compound; symmetry; system; theory; result
TaNb2MoGe8; Pm, #6; substitutional gallium on the germanium site (site 1 of 8), substituted fraction x = 1/16; vdW-DF2; density of states within about 0.4 eV of the Fermi level 0.581 states/eV per atom
Ni3Au3Te8; R-3m, #166; -; r²SCAN; density of states within about 0.4 eV of the Fermi level 0.611 states/eV per atom
Ta2CrB2; P4/mbm; Ga substituting for B, 1 in 12; r²SCAN-L; density of states within about 0.4 eV of the Fermi level 0.298 states/eV per atom
Co3Cu2Al8; Cmmm, #65; -; r²SCAN; density of states within about 0.4 eV of the Fermi level 0.349 states/eV per atom
LaIrCoP2; I-4m2, #119; -; GGA-PBEsol; density of states within about 0.4 eV of the Fermi level 0.651 states/eV per atom
RuIr3; I4/mmm, #139; substitutional cobalt on the iridium site (site 2 of 2), substituted fraction x = 1/24; TM; "density of states within about 0.4 eV of the Fermi level 0.915 states/eV per atom; spin polarisation near the Fermi level -0.80 %; net spin moment of the cell 1.967 μB; largest spin moment on one atom 1.486 μB"
Hf2TiSe3Te3; P3m1, #156; substitutional antimony on the tellurium site (site 1 of 3), substituted fraction x = 1/12; r²SCAN+D3(BJ); density of states within about 0.4 eV of the Fermi level 0.246 states/eV per atom
Ti5Co4Pd; P4/mmm, #123; -; r²SCAN; "density of states within about 0.4 eV of the Fermi level 0.755 states/eV per atom; spin polarisation near the Fermi level 46.56 %; largest spin moment on one atom 1.235 μB"
Pd2Au2Al; I4/mmm; -; GGA-PBEsol; density of states within about 0.4 eV of the Fermi level 0.311 states/eV per atom
NbMoSi2C4; P3m1, #156; -; HSE03; density of states within about 0.4 eV of the Fermi level 0.366 states/eV per atom
Y4Ir7Ge6; Im-3m, #229; neutral germanium antisite on the iridium site (4-fold site), calculated in a cell of 34 atoms; r²SCAN; density of states within about 0.4 eV of the Fermi level 0.252 states/eV per atom
Nb2W4Mo3; P-3m1, #164; -; r²SCAN; density of states within about 0.4 eV of the Fermi level 0.444 states/eV per atom